Relaxed structures from a DFT study of the reaction O-H* + Si2H6 → O-SiH3* + SiH4 (first ligand exchange) on amorphous InGaZnO4 with 6.9 OH per nm²

They can include metastable forms, forms that only their symmetry keeps from distorting, and reference structures, such as a clean host or a free molecule. Many lattices were held, and may come from another functional. Learned potentials proposed many of the starting structures, and made any amorphous part.

A slab (12 Ga, 16 H, 12 In, 55 O, 1 Si and 12 Zn atoms), relaxed in r2SCAN+rVV10 with the first 49 atoms held:
108
Lattice="10.829 0 0 0.3179 10.7511 0 0 0 27.5" pbc="T T F"
H 6.159 1.301 6.038
H 9.985 6.903 6
O 6.706 1.677 6.732
H 1.831 8.44 6.737
O 10.09 6.826 6.95
O 8.868 9.608 7.05
H 6.772 5.285 7.134
O 2.513 8.651 7.381
H 3.297 10.146 7.561
Zn 3.717 7.121 7.902
Zn 6.086 3.032 8.03
O 6.423 4.947 7.963
O 2.601 5.678 8.016
In 7.698 0.346 8.124
Zn 0.766 6.134 8.088
Ga 9.493 8.29 8.071
O 3.888 10.652 8.162
O 5.386 7.717 8.442
O 4.489 2.702 9.114
O 0.259 7.92 9.051
O 1.716 3.176 9.243
Zn 1.709 9.127 9.236
Ga 4.83 9.322 9.173
O 7.258 2.042 9.269
In 2.622 1.39 9.402
H 9.552 5.044 9.396
O 10.501 5.272 9.447
O 6.345 10.305 9.376
O 8.415 7.617 9.45
In 3.377 4.463 9.578
In 6.727 6.307 9.645
O 9.246 10.389 9.787
O 0.994 0.127 9.881
O 3.435 8.629 10.243
In 5.629 1.426 10.6
O 8.09 4.944 10.619
O 4.987 5.459 10.582
Ga 10.218 0.599 10.681
O 9.913 2.411 10.734
Zn 8.079 2.971 10.749
In 10.23 7.105 10.838
In 7.68 9.351 10.783
In 0.573 3.853 10.89
O 3.678 0.929 11.12
O 2.184 5.177 11.183
Zn 4.381 7.154 11.381
O 6.287 7.765 11.385
O 6.467 2.804 11.964
Zn 2.419 8.977 11.968
O 0.566 8.507 11.884
O 6.579 0.071 11.979
O 1.542 2.361 12.122
O 10.403 5.533 12.22
Zn 5.664 4.575 12.298
Ga 8.676 4.971 12.445
O 8.77 8.314 12.445
O 9.959 0.346 12.53
Ga 2.897 1.196 12.874
O 3.297 7.318 12.906
Ga 7.119 7.54 13.091
Ga 10.279 9.336 13.098
O 8.901 3.282 13.207
O 7.175 5.707 13.226
In 2.293 5.428 13.287
O 3.039 10.106 13.335
In 10.757 2.177 13.455
In 6.543 1.271 13.599
O 4.257 4.612 13.672
O 4.451 1.649 13.897
O 5.993 8.485 14.198
Zn 4.09 8.614 14.155
O 1.642 1.345 14.469
O 0.96 4.074 14.538
Ga 4.727 3.244 14.788
O 1.309 6.609 14.836
O 10.814 9.622 14.847
O 7.46 0.046 15.045
O 6.598 2.939 15.035
Ga 8.402 3.35 15.021
Zn 1.892 10.301 15.199
H 1.852 7.292 15.29
O 8.383 7.916 15.441
O 9.759 2.122 15.472
Ga 7.051 9.186 15.541
O 9.114 4.938 15.552
O 2.905 8.683 15.748
Zn 9.245 0.32 15.76
Ga 0.198 5.364 15.764
In 1.486 2.566 16.117
O 3.603 3.203 16.293
Zn 10.277 8.42 16.261
Ga 8.458 6.387 16.508
H 3.345 8.746 16.603
H 3.694 3.956 16.889
O 1.407 0.668 17.028
O 10.282 6.679 16.979
O 6.122 9.21 17.11
O 0.961 4.294 17.208
H 5.109 0.942 17.356
O 9.954 10.044 17.374
O 7.03 6.078 17.542
H 0.635 0.417 17.557
H 6.55 6.907 17.674
H 0.475 4.34 18.038
H 9.285 10.012 18.066
Si 5.959 10.512 18.083
H 6.956 0.157 18.675
H 5.043 10.164 19.195

A slab (12 Ga, 16 H, 12 In, 55 O, 1 Si and 12 Zn atoms), relaxed in r2SCAN+rVV10 with the first 49 atoms held:
108
Lattice="10.829 0 0 0.3179 10.7511 0 0 0 27.5" pbc="T T F"
H 6.159 1.301 6.038
H 9.985 6.903 6
O 6.706 1.677 6.732
H 1.831 8.44 6.737
O 10.09 6.826 6.95
O 8.868 9.608 7.05
H 6.772 5.285 7.134
O 2.513 8.651 7.381
H 3.297 10.146 7.561
Zn 3.717 7.121 7.902
Zn 6.086 3.032 8.03
O 6.423 4.947 7.963
O 2.601 5.678 8.016
In 7.698 0.346 8.124
Zn 0.766 6.134 8.088
Ga 9.493 8.29 8.071
O 3.888 10.652 8.162
O 5.386 7.717 8.442
O 4.489 2.702 9.114
O 0.259 7.92 9.051
O 1.716 3.176 9.243
Zn 1.709 9.127 9.236
Ga 4.83 9.322 9.173
O 7.258 2.042 9.269
In 2.622 1.39 9.402
H 9.552 5.044 9.396
O 10.501 5.272 9.447
O 6.345 10.305 9.376
O 8.415 7.617 9.45
In 3.377 4.463 9.578
In 6.727 6.307 9.645
O 9.246 10.389 9.787
O 0.994 0.127 9.881
O 3.435 8.629 10.243
In 5.629 1.426 10.6
O 8.09 4.944 10.619
O 4.987 5.459 10.582
Ga 10.218 0.599 10.681
O 9.913 2.411 10.734
Zn 8.079 2.971 10.749
In 10.23 7.105 10.838
In 7.68 9.351 10.783
In 0.573 3.853 10.89
O 3.678 0.929 11.12
O 2.184 5.177 11.183
Zn 4.381 7.154 11.381
O 6.287 7.765 11.385
O 6.467 2.804 11.964
Zn 2.419 8.977 11.968
O 0.56 8.508 11.887
O 6.59 0.076 11.976
O 1.542 2.361 12.125
O 10.403 5.535 12.22
Zn 5.662 4.572 12.298
Ga 8.676 4.976 12.446
O 9.96 0.345 12.534
O 8.764 8.31 12.477
Ga 2.896 1.189 12.874
O 3.302 7.318 12.907
Ga 7.098 7.541 13.079
Ga 10.281 9.337 13.109
O 8.901 3.286 13.207
O 7.174 5.71 13.23
In 2.297 5.434 13.288
O 3.041 10.103 13.334
In 10.758 2.18 13.458
In 6.558 1.277 13.598
O 4.252 4.6 13.665
O 4.462 1.643 13.881
O 6.003 8.476 14.198
Zn 4.09 8.606 14.174
O 1.633 1.335 14.471
O 0.972 4.077 14.538
Ga 4.722 3.235 14.779
O 1.314 6.622 14.839
O 10.796 9.61 14.867
O 6.601 2.959 15.043
Ga 8.409 3.376 15.022
O 7.453 0.048 15.052
Zn 1.902 10.291 15.214
H 1.864 7.288 15.312
O 9.751 2.136 15.478
O 9.123 4.989 15.51
Ga 6.936 9.25 15.606
Zn 9.238 0.323 15.748
O 8.286 7.998 15.744
Ga 0.215 5.375 15.76
O 2.918 8.686 15.765
In 1.491 2.563 16.119
O 3.62 3.115 16.291
H 5.04 6.323 16.332
Zn 10.254 8.455 16.332
H 3.475 8.82 16.547
Ga 8.494 6.375 16.587
O 5.701 9.41 16.933
O 1.422 0.674 17.039
H 3.834 3.751 16.99
O 10.309 6.683 17.003
O 0.955 4.292 17.202
H 5.628 10.315 17.255
O 10.007 10.113 17.407
H 0.638 0.417 17.548
O 7.188 5.852 17.7
Si 5.575 5.992 17.687
H 0.484 4.35 18.04
H 4.983 4.667 18.064
H 9.353 10.062 18.11
H 5.067 6.972 18.672

A slab (12 Ga, 16 H, 12 In, 55 O, 1 Si and 12 Zn atoms), relaxed in r2SCAN+rVV10 with the first 49 atoms held:
108
Lattice="10.829 0 0 0.3179 10.7511 0 0 0 27.5" pbc="T T F"
H 6.159 1.301 6.038
H 9.985 6.903 6
O 6.706 1.677 6.732
H 1.832 8.44 6.737
O 10.09 6.826 6.95
O 8.868 9.608 7.05
H 6.772 5.285 7.134
O 2.513 8.651 7.381
H 3.297 10.146 7.561
Zn 3.717 7.121 7.902
Zn 6.086 3.032 8.03
O 6.423 4.947 7.963
O 2.601 5.678 8.016
In 7.698 0.346 8.124
Zn 0.766 6.134 8.088
Ga 9.493 8.29 8.071
O 3.888 10.652 8.162
O 5.386 7.717 8.442
O 4.489 2.702 9.114
O 0.259 7.92 9.051
O 1.716 3.176 9.243
Zn 1.709 9.127 9.236
Ga 4.83 9.322 9.173
O 7.258 2.042 9.269
In 2.622 1.39 9.402
H 9.552 5.044 9.396
O 10.501 5.272 9.447
O 8.415 7.617 9.45
O 6.345 10.305 9.376
In 3.377 4.463 9.578
In 6.727 6.307 9.645
O 9.246 10.39 9.787
O 0.994 0.127 9.881
O 3.435 8.628 10.243
In 5.629 1.426 10.6
O 8.09 4.944 10.619
O 4.987 5.459 10.582
Ga 10.218 0.599 10.681
O 9.913 2.411 10.734
Zn 8.079 2.971 10.749
In 10.23 7.105 10.838
In 7.68 9.351 10.783
In 0.573 3.853 10.89
O 3.678 0.929 11.12
O 2.184 5.177 11.183
Zn 4.381 7.154 11.381
O 6.286 7.765 11.385
O 6.467 2.804 11.964
Zn 2.419 8.978 11.968
O 0.56 8.509 11.888
O 6.589 0.075 11.976
O 1.542 2.36 12.123
O 10.403 5.536 12.219
Zn 5.664 4.572 12.297
Ga 8.677 4.976 12.445
O 9.959 0.345 12.534
O 8.762 8.31 12.479
Ga 2.896 1.189 12.874
O 3.301 7.317 12.905
Ga 7.096 7.54 13.078
Ga 10.281 9.337 13.111
O 8.901 3.287 13.204
O 7.175 5.71 13.23
In 2.299 5.433 13.287
O 3.043 10.102 13.333
In 10.758 2.18 13.458
In 6.557 1.275 13.6
O 4.256 4.606 13.667
O 4.461 1.645 13.883
O 6.003 8.468 14.202
Zn 4.089 8.603 14.176
O 1.633 1.333 14.47
O 0.974 4.076 14.537
Ga 4.726 3.238 14.778
O 1.32 6.621 14.842
O 10.792 9.609 14.87
O 6.603 2.958 15.042
Ga 8.41 3.379 15.02
O 7.448 0.045 15.055
Zn 1.899 10.29 15.213
H 1.867 7.288 15.315
O 9.749 2.135 15.475
O 9.126 4.992 15.505
Ga 6.929 9.247 15.611
Zn 9.234 0.323 15.748
Ga 0.219 5.376 15.76
O 8.282 8.004 15.772
O 2.917 8.688 15.766
In 1.497 2.563 16.117
O 3.623 3.125 16.291
Zn 10.25 8.459 16.344
H 5.032 6.396 16.386
H 3.479 8.829 16.543
Ga 8.497 6.37 16.591
O 5.676 9.415 16.922
O 1.42 0.677 17.038
H 3.82 3.78 16.977
O 10.311 6.682 17.005
O 0.958 4.291 17.201
H 5.633 10.309 17.276
O 10.01 10.122 17.411
H 0.631 0.423 17.543
O 7.193 5.817 17.692
Si 5.585 6.012 17.719
H 0.489 4.348 18.039
H 4.956 4.7 18.076
H 9.36 10.074 18.119
H 5.134 6.984 18.74

A slab (12 Ga, 16 H, 12 In, 55 O, 1 Si and 12 Zn atoms), relaxed in r2SCAN+rVV10 with the first 49 atoms held:
108
Lattice="10.829 0 0 0.3179 10.7511 0 0 0 27.5" pbc="T T F"
H 6.159 1.301 6.038
H 9.985 6.903 6
O 6.706 1.677 6.732
H 1.832 8.44 6.737
O 10.09 6.826 6.95
O 8.868 9.608 7.05
H 6.772 5.285 7.134
O 2.513 8.651 7.381
H 3.297 10.146 7.561
Zn 3.717 7.121 7.902
Zn 6.086 3.032 8.03
O 6.423 4.947 7.963
O 2.601 5.678 8.016
In 7.698 0.346 8.124
Zn 0.766 6.134 8.088
Ga 9.493 8.29 8.071
O 3.888 10.652 8.162
O 5.386 7.717 8.442
O 4.489 2.702 9.114
O 0.259 7.92 9.051
O 1.716 3.176 9.243
Zn 1.709 9.127 9.236
Ga 4.83 9.322 9.173
O 7.258 2.042 9.269
In 2.622 1.39 9.402
H 9.552 5.044 9.396
O 10.501 5.272 9.447
O 8.415 7.617 9.45
O 6.345 10.305 9.376
In 3.377 4.463 9.578
In 6.727 6.307 9.645
O 9.246 10.39 9.787
O 0.994 0.127 9.881
O 3.435 8.628 10.243
In 5.629 1.426 10.6
O 8.09 4.944 10.619
O 4.987 5.459 10.582
Ga 10.218 0.599 10.681
O 9.913 2.411 10.734
Zn 8.079 2.971 10.749
In 10.23 7.105 10.838
In 7.68 9.351 10.783
In 0.573 3.853 10.89
O 3.678 0.929 11.12
O 2.184 5.177 11.183
Zn 4.381 7.154 11.381
O 6.286 7.765 11.385
O 6.467 2.804 11.964
Zn 2.419 8.978 11.968
O 0.557 8.508 11.891
O 6.584 0.072 11.979
O 1.543 2.359 12.119
O 10.402 5.533 12.216
Zn 5.666 4.573 12.296
O 9.958 0.341 12.533
Ga 8.677 4.97 12.452
O 8.758 8.308 12.49
Ga 2.897 1.189 12.875
O 3.309 7.324 12.907
Ga 7.088 7.536 13.073
Ga 10.279 9.335 13.117
O 8.895 3.279 13.212
O 7.172 5.708 13.223
In 2.307 5.437 13.282
O 3.047 10.104 13.329
In 10.755 2.178 13.448
In 6.567 1.279 13.601
O 4.264 4.615 13.673
O 4.462 1.646 13.889
O 6.012 8.436 14.231
Zn 4.097 8.618 14.175
O 1.626 1.326 14.462
O 0.977 4.081 14.523
Ga 4.729 3.24 14.777
O 1.33 6.627 14.825
O 10.775 9.6 14.881
O 7.457 0.033 15.046
O 6.607 2.965 15.036
Ga 8.42 3.385 15.039
Zn 1.888 10.286 15.215
H 1.867 7.301 15.299
O 9.768 2.142 15.475
O 9.13 5.029 15.451
Ga 6.897 9.266 15.641
Ga 0.223 5.39 15.736
Zn 9.232 0.332 15.755
O 2.913 8.689 15.762
O 8.232 8.034 15.948
In 1.475 2.562 16.103
O 3.61 3.158 16.287
Zn 10.227 8.476 16.384
H 3.486 8.862 16.525
Ga 8.508 6.355 16.619
O 5.567 9.564 16.849
H 3.714 3.888 16.909
O 1.422 0.681 17.033
O 10.331 6.683 16.995
H 5.499 10.494 17.088
O 0.96 4.3 17.181
O 10.023 10.154 17.429
H 0.638 0.43 17.547
H 7.998 3.186 17.604
O 7.275 5.658 17.727
H 0.507 4.372 18.026
H 9.364 10.113 18.129
H 5.72 3.688 18.201
Si 7.122 4.165 18.33
H 7.51 4.104 19.762
